GGA-PBEsol gives CaHfSiO5 [C2/c] a formation energy of -3.3 eV/atom.